DFT (LDA) gives ZnTe [No. 63] an electronic DOS in a window of about ±0.4 eV centered on the Fermi energy of 0.283 states/eV per atom.
DFT-PBE gives V$_3$ZrSi$_8$ [No. 21] (in the ZrTi$_3$Si$_8$ lattice) an electronic DOS in a window of about ±0.4 eV centered on the Fermi energy of 0.458 states/eV per atom.